Computed values

We ran PBE0-D3(BJ)/SMD//B3LYP-D4 on the HF + Ge(OH)2(GeH3)2 reaction yielding GeH4 + GeF(OH)2(GeH3) in water (undissociated solutes at 1 mol L⁻¹ in pure water, no explicit solvent molecules) (remark: checked against only a few measurements; the continuum hydrates HF too weakly) and found that its ΔG at 25 °C is -43.6 kJ/mol.
We ran HSE06 on r2SCAN+rVV10 geometries on a 5-layer stack of WSe2 in AbA BcB CbC BcB AbA stacking (sites lettered from the bottom, anions in capitals) (remark: not checked against measurements) and found that its valence band edge Ev at the zone centre relative to the vacuum above the top surface is -5.203 eV, its layer-projected weight of the valence band maximum (VBM) on layer 1 from the bottom is 5 %, its layer-projected weight of the valence band maximum (VBM) on layer 2 from the bottom is 26 %, its layer-projected weight of the valence band maximum (VBM) on layer 3 from the bottom is 39 %, its layer-projected weight of the valence band maximum (VBM) on layer 4 from the bottom is 26 % and its layer-projected weight of the valence band maximum (VBM) on layer 5 from the bottom is 5 %.
When wurtzite ZnO with Ti on 2.08% of the cation sites and compensating vacancies on 2.08% of the cation sites (stress-free, one quasi-random Zn46TiO48 cell, single domain) is calculated with LDA (remark: not checked against measurements), the elastic stiffness constant C11 is 203 GPa, the elastic stiffness constant C12 is 126 GPa, the elastic stiffness constant C13 is 113 GPa, the elastic stiffness constant C33 is 219 GPa and the elastic stiffness constant C44 is 36 GPa.
When N on O's site in theta-Al2O3 (C2/m) (charge +2, spin 1/2, on the O site with 3 Al at a mean 1.83 Å, about C1 symmetry, nucleus: Al with 5 O at 1.85 to 2.01 Å and 1 N at 2.08 Å, 2.08 Å from the atom with the most spin) is calculated with DD-PBE0 on HSE06 geometries (remark: the isotropic part lacks core polarization), the isotropic ²⁷Al HFCC is -14.7 MHz and the ²⁷Al anisotropic hyperfine constant b (A∥ = a + 2b) is 1.27 MHz.
We ran RPBE//rev-vdW-DF2 on the SiH(CH3)2/W(110) adsorption system (remark: the same calculation in rev-vdW-DF2 missed its lab check) and found that its formation energy relative to CH4(g), SiH4(g) and H2(g) is -0.35 eV.
We ran TASK on r2SCAN geometries on InGaZnO4 (space group R3m) doped with 3.1×10²¹ cm⁻³ Zr on 25% of the Zn sites (crystal with separate Ga and Zn layers, neutral dopants in a periodic supercell, undoped r2SCAN lattice parameters, without SOC) (remark: the same calculation in HSE06 missed its lab check) and found that its Drude effective mass in the c direction of the dopant-free host with the same number of electrons in rigid bands is 1.10 m0 and its in-plane (⊥ c) electron optical mass for the rigid-band host at equal carrier concentration is 0.684 m0.
We ran transition-state theory on r2SCAN+rVV10 on a single Cu adatom at a B step (with a triangular microfacet), with Al in every second site of its edge, of Cu(111) (remark: this method missed its lab check on barriers; the added element's arrangement is assumed; the prefactor is assumed, and may be tenfold off; only a scale, as the barrier is under 3 kT) and found that its exchange rate per path for step descent at 250 °C is 2.1e+11 s⁻¹ and its exchange rate per path for step descent at 400 °C is 3.5e+11 s⁻¹.
When the reaction W(CO)6 → W(CO)5* + CO* (dissociative adsorption) on pristine Ru(0001) surface (1.01 nm² supercell) is calculated with r2SCAN+rVV10 (remark: not checked against measurements), the adsorption energy of the reactant before it reacts (negative values mean binding) is -3.93 eV, the energy of the product relative to the separated reactants is -4.28 eV and the ΔE_rxn from the separated reactants to the product, at the most favourable site found is -4.51 eV.
We ran BEEF-vdW on rev-vdW-DF2 geometries on an ordered monolayer of the thiol C10H5F17S (R-SH → RS* + ½ H2, R = 1H,1H,2H,2H-perfluorodecyl) on bare Ag(111) (remark: not checked against measurements; without the metal adatoms that real thiolates bind; a small difference, which magnifies errors) and found that its reaction energy ΔEr per molecule inserted into the monolayer (from 2.32 to 2.78 molecules/nm², negative if downhill) is -1.0 eV and its reaction energy ΔEr per molecule inserted into the monolayer (from 2.78 to 3.47 molecules/nm², negative if downhill) is -1.7 eV.
We ran r2SCAN ΔSCF on r2SCAN+rVV10 geometries on a surface Zn atom (bonded to 3 O, and to N of the adsorbate; 0.1 Å below the adsorbate-free surface's top heavy atom; one of 2 alike) beside the adsorbed product of the step Hf(NEtMe)4 → Hf(NEtMe)3* + NEtMe* on bare wurtzite ZnO(10-10) (coverage 0.75 per nm²) (remark: its lab check passed, but had no case like this; its calibration, in a metal, may not carry over; the product may have lower forms) and found that its Zn 2p3/2 BE (vs. E_vac of the adsorbate-free surface, one-point calibration to experiment) is 1026.46 eV.
When the aqueous reaction between the HF2⁻ anion and SiH(SiH3)2-H (a cluster analogue of silicon) that breaks the Si–H bond (2 additional explicit water molecules, 1 M etchant, associative mechanism) is calculated with PBE0-D3(BJ)/SMD//B3LYP-D4 (remark: this method missed its lab check), the G_rel of the reactant complex (RC) at 25 °C, with the infinitely separated reactants set to zero is 29.7 kJ/mol, the ΔG_TS1 relative to the sum of the isolated reactants (Si–F bond making, T = 25 °C) is 74.5 kJ/mol, the Gibbs free energy change for forming the intermediate adduct from the separated reactants at 25 °C is 68.0 kJ/mol, the free energy of the second transition state (Si–H bond breaking and hydrogen transfer) with respect to the isolated reactants at 25 °C is 78.4 kJ/mol and the ΔG(separated reactants → product complex) at 25 °C is -27.9 kJ/mol.
We ran r²SCAN on an In atom (with a share of the trapped electrons; neighbours O at 2.11, 2.15 and 2.18 Å; nearest metal Zn at 2.60 Å; 2.73 Å from the defect) at interstitial H (charge -1; as a hydroxyl; nearest metals Ga at 2.5 Å, Zn at 2.5 Å, In at 2.7 Å, Zn at 3.0 Å and In at 3.1 Å) in amorphous InGaZnO4 of low density (5.24 g/cm³) (remark: not checked against measurements; a learned potential made the glass; it may ionize in a larger cell; metals trap two of the electrons, and in HSE06 such forms are almost never as stable as charge +1; includes a lasting rearrangement of the glass; without the cell's charged background, about 0.2 eV higher per unit of positive charge; with the core hole its sign may differ) and found that its In 1s binding energy shift in the initial-state approximation, relative to the In mean in the pristine film is -0.07 eV and its change in the atom's initial-state In 1s binding energy on introducing the defect is 0.04 eV.